Computed values

We ran HSE06 on Sr substituting for Ba in BaMgTe2O7 (space group Ama2) (1 in 4) (remark: doubtful: it includes the strain energy of another functional's geometry) and found that its substitution energy is 0.28 eV.
When the point defect Fe_{Co} (next to 4 Co and 8 Ni) in WCo3Ni4 (space group I4/mmm, No. 139) (1/12 substitution) is calculated with r2SCAN, the substitution energy is -0.32 eV.
When Ag substituting for Pt in Pt2PdSi4 (space group R-3m) (1 in 8) is calculated with r2SCAN, the substitution energy is 2.91 eV.
When Mn substituting for Mo in TiMo2 (space group Fd-3m) (1 in 16) is calculated with LDA (remark: doubtful: it includes the strain energy of another functional's geometry), the substitution energy is -0.25 eV.
We ran r2SCAN+D3(BJ) on the point defect Sn_{Ga} in Ti2GaC MAX phase (1/8 substitution) and found that its substitution energy is -0.20 eV.
When the point defect Pt_{Pd} (site 2 of 3) in Zr3Pd4 (space group R-3, No. 148) (1/16 substitution) is calculated with r2SCAN, the substitution energy is -0.69 eV.
When the point defect As_{N} (site 2 of 2) in MgSc3N (space group P1, No. 1) (1/6 substitution) is calculated with HSE06, the substitution energy is 2.51 eV.
We ran r2SCAN on the point defect Hf_{Sc} in ScIn2AlN4 (space group Amm2, No. 38) (1/4 substitution) (remark: doubtful) and found that its substitution energy is 0.63 eV.